Simulation summary

## HfO₂ (Pca2₁), Al_Hf–Ta_Hf pair, charge -1, spin 1/2, about C1 symmetry, nucleus: O with 1 Ta at 2.04 Å and 2 Hf at 2.10 to 2.15 Å, 2.04 Å from the atom with the most spin
r²SCAN on HSE06 geometries results
remark: the electron may be partly the host's own
quadrupole coupling eQVzz/h of ¹⁷O: 2.52 MHz
net spin on the atom (in its Voronoi cell): 0.044 electrons

## m-ZrO₂, W_Zr center, charge 0, spin 1, about C1 symmetry, nucleus: O with 1 W at 2.02 Å and 2 Zr at 2.07 to 2.18 Å, 2.02 Å from the atom with the most spin
r²SCAN on HSE06 geometries results
quadrupole coupling eQVzz/h of ¹⁷O: -2.02 MHz
net spin on the atom (in its Voronoi cell): 0.055 electrons

## α-Al₂O₃ (R3̄c), Hf_Al–Y_Al pair, charge 0, spin 1/2, about C3 symmetry, nucleus: O with 3 Al at 1.81 to 1.96 Å and 1 Y at 2.09 Å, 4.05 Å from the atom with the most spin, mean of 3 alike
r²SCAN on HSE06 geometries results
quadrupole coupling eQVzz/h of ¹⁷O: 3.32 MHz
net spin on the atom (in its Voronoi cell): 0.008 electrons